With PBE0-D3(BJ)/SMD//B3LYP-D4 with no outer waters, we obtain for the substitution of NH₂OH for H₂O in aqueous [Co(H₂O)₆]²⁺ to form [Co(NH₂OH)(H₂O)₅]²⁺ (ligand, in any protonation state: hydroxylamine) (remark: the same calculation in ωB97M-V/SMD missed its lab check; the method's mean absolute error on like measurements is 8.8 log units) a log10 of the binding constant at 25 °C of 1.7. Calculations on gas-phase PtCl(CO) fragmentation yielding PtCl and CO with r2SCAN-D4//ωB97X-D3(BJ) (remark: not checked against measurements) yield a bond dissociation energy at 0 K of 3.11 eV. With HSE06, we obtain for Mo on In's site in In3AlAs4 (space group P-43m) (an ordered alloy) (remark: spin-orbit coupling matters here, and is left out; less sure for a partly filled d or f shell) a transition level above valence band (+1/0) of 0.83 eV and a transition level below conduction band (+1/0) of 0.21 eV. Calculations on Ti(Hf) in baddeleyite-type hafnium dioxide (charge state 0, orientational average) with HSE06 (partly with r2SCAN force constants) + T-matrix and Boltzmann transport (remark: the same calculation in r2SCAN missed its lab check; the host's anharmonic force constants fit less well than usual) yield a threshold defect concentration (lowering the lattice thermal conductivity at 300 K by 10%) of 1.4e+20 cm⁻³. Calculations on an In atom (bonded to 6 O; 2.72 Å from the defect) at an O vacancy holding two H (charge +2; as one H on metal and a hydroxyl; the missing O was bonded to 1 In and 2 Ga; nearest metals In at 1.8 Å, Ga at 1.8 Å, Ga at 2.7 Å, Ga at 2.9 Å and Ga at 3.5 Å) in amorphous In-Ga oxide (In:Ga = 3:1) with r2SCAN (remark: not checked against measurements; a learned potential made the glass; without the cell's charged background, about 0.2 eV higher per unit of positive charge; with the core hole its sign may differ) yield an initial-state In 1s binding-energy shift (relative to its element's mean in the defect-free film) of 0.25 eV and an initial-state In 1s binding-energy shift (relative to the same atom without the defect) of 0.16 eV. With LDA, we obtain for rock-salt MgO ((111) film at +2% biaxial strain, space group R-3m) (remark: not checked against measurements) a strain energy relative to the stress-free cell of 18.2 meV per formula unit and a mean in-plane stress (positive if tensile) of 7.8 GPa. Calculations on the reaction B-N + NH3 → B-NH2 + H-N of one molecule with one B-N bond in amorphous SiBCN (hydrogen content 8 at.%, cell composition Si₂₈B₂₄N₅₄C₈H₁₀) (minimum encountered when sampling such bonds) with r2SCAN+rVV10 (remark: this method missed its lab check on reaction energies; the glass is a bond-switching model; this glass's gap and easiest reactions may be those of defects) yield a reaction energy (from the free gas and the empty glass, negative if favourable) of -2.26 eV. Calculations on Ba-doped tetragonal (P42/nmc) HfO₂ with Ba on 3.12% of cation sites and compensating vacancies on 1.56% of O sites (in-plane cell vectors of the polar phase's (111) plane scaled by -3% biaxial strain, own orientation of lowest energy, one special quasi-random Hf₃₁BaO₆₃ cell) with r2SCAN (remark: the same calculation in r2SCAN+rVV10 missed its lab check; the tetragonal cell is distorted, and is tetragonal only on average) yield an energy relative to the polar Pca21 film of 13.0 meV per formula unit. Calculations on an O atom (bonded to 3 In; 3.63 Å from the defect) at interstitial H (charge +1; as a hydroxyl; nearest metals In at 2.6 Å, In at 2.6 Å, In at 2.6 Å, In at 3.1 Å and In at 3.5 Å) in amorphous In₂O₃ (a-In₂O₃) with LAK on r2SCAN geometries (remark: such values missed their lab check; a learned potential made the glass) yield a quadrupole coupling C_Q of ¹⁷O of 5.11 MHz. Calculations on one K atom on a perfect GaS monolayer without a substrate (TS for passing through the sheet) with r2SCAN+rVV10 (remark: the spin state depends on the k-mesh) yield a Hirshfeld moment of K of 0.01 μB and a net spin moment of 1 μB. With ωB97X-D3(BJ), we obtain for gaseous NbF2⁺ (triplet, cation of: niobium difluoride) a Nb-F distance (center to ligand) of 1.818 Å and a F-Nb-F angle of 146 degrees. With HSE06 (partly with r2SCAN force constants) + T-matrix and Boltzmann transport, we obtain for As on N's site in β-Si3N4 (space group P63/m) (6h N site, charge +2, As relaxed off the site, like an interstitial beside a vacancy, no free-carrier scattering, 1e20 defects/cm³, averaged over directions) (remark: the same calculation in r2SCAN missed its lab check on dopants that give free carriers; the defect's scattering is probably a little low; this method makes the pure crystal's conductivity far too high) a lattice thermal conductivity at 300 K (with only the defect's force-constant change) of 69.6 W/(m K). With HSE06-D3(BJ)//r2SCAN+rVV10, we obtain for the etch step *AlBr + HBr(g) → *AlBr-Br + H (on 1 N) (HBr splitting its H-Br bond; once the site has reacted with 1 HBr) on adsorbate-free AlN(101̄0) (cell area 0.93 nm²) (remark: not checked against measurements; other bonds change too; the product isn't quite the equation's) a reaction energy (from the separated reactants to the product) of -3.20 eV. Calculations on the band of the symmetric Si-C stretch of CH3 bonded to Si (one mode per cell) at the reacting site after the step O-H* + SiMe3(NMe2) → O-SiMe3* + HNMe2 on hydroxylated α-Al₂O₃(0001) surface with 15.3 bridging OH groups per nm² (1.4 nm² surface cell) with PBEsol (remark: not checked against measurements; the product may have lower forms) yield an infrared intensity (per cell, field normal to the surface) of 1.0 km/mol. With HSE06, we obtain for a vacancy of Si next to interstitial H in 3C-SiC (space group F-43m) (3C polytype, charge -1, spin 1, about C3v symmetry, nucleus: Si with 4 C at 1.83 to 1.91 Å, 1.83 Å from the atom with the most spin, mean of 6 alike) a net spin on the atom (in its Voronoi cell) of 0.009 electrons, a net s spin on the atom (in its PAW sphere) of -0.002 electrons, a net p spin on the atom (in its PAW sphere) of -0.005 electrons and a net d spin on the atom (in its PAW sphere) of 0.009 electrons. Calculations on the reaction Mo((CH3)3CN)2(N(CH3)2)2(g) + 8/3 O3(g) → Mo(s) + 2 CH3C(CH2)CH3(g) + 4 CO2(g) + 7 H2(g) + 2 N2(g) with optB88-vdW//rev-vdW-DF2 (remark: this method missed its lab check, putting depositions too far uphill) yield an electronic reaction energy of -15.72 eV, a reaction free energy with each gas at 1 bar (200 °C) of -24.40 eV, a reaction free energy with each gas at 1 bar (300 °C) of -25.89 eV and a reaction free energy with each gas at 1 bar (400 °C) of -27.40 eV.